Task: estimate the HSE06 on r2SCAN geometries result for an H atom (neighbours Zn at 1.74 Å (which has 4 O), In at 1.86 Å (4 O); nearest O at 2.71 and 2.72 Å) at an O vacancy holding one H (charge +1; as H on metal; the missing O was bonded to 1 In and 2 Zn; nearest metals Zn at 1.8 Å, In at 2.2 Å, Zn at 2.9 Å, Ga at 3.1 Å and Ga at 3.2 Å) in low-density amorphous structure of InGaZnO4 at 5.24 grams per cubic centimetre (remark: such values missed their lab check, which had only other elements; a learned potential made the glass).
Answer: NQCC C_Q for ²H 0.053 MHz and quadrupole asymmetry parameter η 0.46